| compound | symmetry | case | functional | remark | result |
|---|---|---|---|---|---|
| Ta2Nb2CrN5 | I4mm | (110) slab, 4.3 Å slab | r2SCAN | not the ground state | DOS near EF (about ±0.2 eV) 0.467 states/eV per atom; spin polarization ratio near the Fermi energy 8.15 %; maximum local spin moment 2.885 μB |
| Rb2PdAgF6 | I4/mmm | neutral Rb vacancy, 30-atom cell, from the pure elements | LDA | doubtful: it includes the strain energy of another functional's geometry | formation energy 4.98 eV |
| Sc2IrAg | Fm-3m | (110) surface, 6.9 Å film | HSE06 | doubtful: it includes the strain energy of another functional's geometry | surface energy σ 1.42 J/m2 |
| ScZn2Ga2 | I4/mmm | - | PBEsol | - | B0 91 GPa |
| SrHfPt | P4/nmm | (100) slab, 11.7 Å slab | LDA | - | DOS near EF (about ±0.2 eV) 1.166 states/eV per atom |
| Ca2Al2O5 | Ima2 | - | r2SCAN | - | theoretical largest energy gap near the Fermi level 4.343 eV; theoretical occupied-unoccupied gap 4.343 eV |
| InAlO3 | - | (100) thin film, slab thickness of about 10 Å, surface indexed in the ordered cell | LDA | - | theoretical band gap 1.69 eV |
| MgLi2SiSe2S2 | C2 | - | r2SCAN | - | orientationally averaged effective hole mass (harmonic average) 1.357 m₀; G_Hill 19.06 GPa; E_VRH 49.73 GPa; ω_max(Γ) of the simulation cell 510.8 cm⁻¹; excess enthalpy over a mechanical mixture of I-42m MgLi2SiS4 and I-42m MgLi2SiSe4 2.752 meV/atom; ν_VRH 0.305 |
| InBN2 | I-42d | - | LDA | doubtful | orientationally averaged effective hole mass (harmonic average) 0.506 m₀ |
| WMoSe2Te2 | Cm | - | MACE-MPA-0+D3(BJ) (machine-learned potential) | - | formation energy -0.41 eV atom⁻¹ |
| IrIn2O6 | Pnnm | (001) slab, 8.7 Å slab | optB88-vdW | - | DOS near EF (about ±0.2 eV) 0.517 states/eV per atom |
| PbZnTe2 | R3m | sheet, 2 layers | LDA | doubtful | VBM depth below vacuum 5.48 eV |